First-principles data

tetragonal lanthanum oxide bromide (P4/nmm, no. 129); a fit to the RPA's screening (on r²SCAN's bands); inverse range of the dielectric screening: 1.33 Å⁻¹
orthorhombic AISe (Pmc2₁, no. 26); a fit to the RPA's screening (on r²SCAN's bands); inverse range of the dielectric screening: 1.17 Å⁻¹
wurtzite BeTe (P63mc); a fit to the RPA's screening (on r²SCAN's bands); inverse range of the dielectric screening: 1.21 Å⁻¹
triclinic Na₂SbBr₅ (P1̄, no. 2); a fit to the RPA's screening (on r²SCAN's bands); inverse range of the dielectric screening: 1.12 Å⁻¹
Zn2HfTiN4 (Pc); a fit to the RPA's screening (on r²SCAN's bands); inverse range of the dielectric screening: 1.40 Å⁻¹
tetragonal copper aluminium ditelluride (I4̄2d, no. 122); a fit to the RPA's screening (on r²SCAN's bands); inverse range of the dielectric screening: 1.17 Å⁻¹
monoclinic ZnBe₂Se₃ (Cc, no. 9); a fit to the RPA's screening (on r²SCAN's bands); inverse range of the dielectric screening: 1.26 Å⁻¹
Ga8Sn3Te17 (P4); a fit to the RPA's screening (on r²SCAN's bands); inverse range of the dielectric screening: 1.15 Å⁻¹
Rb2TeO3 (P-3); a fit to the RPA's screening (on r²SCAN's bands); inverse range of the dielectric screening: 1.28 Å⁻¹
orthorhombic BT4 (Pmmn, no. 59); a fit to the RPA's screening (on r²SCAN's bands); inverse range of the dielectric screening: 1.39 Å⁻¹
monoclinic bismuth sesquioxide; a fit to the RPA's screening (on r²SCAN's bands); inverse range of the dielectric screening: 1.30 Å⁻¹
CuAu-ordered copper aluminium disulphide; a fit to the RPA's screening (on r²SCAN's bands); inverse range of the dielectric screening: 1.29 Å⁻¹
tetragonal rubidium niobate (P4mm, no. 99); a fit to the RPA's screening (on r²SCAN's bands); inverse range of the dielectric screening: 1.34 Å⁻¹
orthorhombic MgAl₂SiN₄ (Pmn2₁, no. 31); a fit to the RPA's screening (on r²SCAN's bands); inverse range of the dielectric screening: 1.39 Å⁻¹
Mg2Zr5O12 (P-1); a fit to the RPA's screening (on r²SCAN's bands); inverse range of the dielectric screening: 1.43 Å⁻¹
Sr3HgHf2Zr2O12 (P1); a fit to the RPA's screening (on r²SCAN's bands); inverse range of the dielectric screening: 1.42 Å⁻¹
rhombohedral Li₂MgSe₂ (R3m, no. 160); a fit to the RPA's screening (on r²SCAN's bands); inverse range of the dielectric screening: 1.16 Å⁻¹
claudetite (arsenious oxide) (P2₁/c, no. 14); a fit to the RPA's screening (on r²SCAN's bands); inverse range of the dielectric screening: 1.30 Å⁻¹
ThSn6Ru4Te6 (R-3); a fit to the RPA's screening (on r²SCAN's bands); inverse range of the dielectric screening: 1.30 Å⁻¹
triclinic Cs₆Ta₅ReOCl₄F₃₀ (P1, no. 1); a fit to the RPA's screening (on r²SCAN's bands); inverse range of the dielectric screening: 1.32 Å⁻¹
KTeOF3 (P21); a fit to the RPA's screening (on r²SCAN's bands); inverse range of the dielectric screening: 1.32 Å⁻¹
rhombohedral YBi₂AlO₆ (R3, no. 146); a fit to the RPA's screening (on r²SCAN's bands); inverse range of the dielectric screening: 1.37 Å⁻¹
tetragonal Ba₃Sn₂O₅S₂ (I4/mmm, no. 139); a fit to the RPA's screening (on r²SCAN's bands); inverse range of the dielectric screening: 1.35 Å⁻¹
cubic Mg₃ZnS₄ (P4̄3m, no. 215); a fit to the RPA's screening (on r²SCAN's bands); inverse range of the dielectric screening: 1.21 Å⁻¹
triclinic Sr₂ZrTi(BO₃)₄ (P1̄, no. 2); a fit to the RPA's screening (on r²SCAN's bands); inverse range of the dielectric screening: 1.40 Å⁻¹
ZnSiSb2 (I-42d); a fit to the RPA's screening (on r²SCAN's bands); inverse range of the dielectric screening: 1.17 Å⁻¹
monoclinic BaYAlTiO₆ (Cm, no. 8); a fit to the RPA's screening (on r²SCAN's bands); inverse range of the dielectric screening: 1.45 Å⁻¹
trigonal Nb(BO₃)(TeO₃) (P3, no. 143); a fit to the RPA's screening (on r²SCAN's bands); inverse range of the dielectric screening: 1.36 Å⁻¹
rhombohedral Sn₂TeI₂ (R3̄m, no. 166); a fit to the RPA's screening (on r²SCAN's bands); inverse range of the dielectric screening: 1.12 Å⁻¹
monoclinic LiSbO₂ (P2₁/c, no. 14); a fit to the RPA's screening (on r²SCAN's bands); inverse range of the dielectric screening: 1.27 Å⁻¹
tetragonal zinc silicon diarsenide (P4̄2c, no. 112); a fit to the RPA's screening (on r²SCAN's bands); inverse range of the dielectric screening: 1.22 Å⁻¹
hexagonal aluminium antimonide (P6₃mc, no. 186); a fit to the RPA's screening (on r²SCAN's bands); inverse range of the dielectric screening: 1.12 Å⁻¹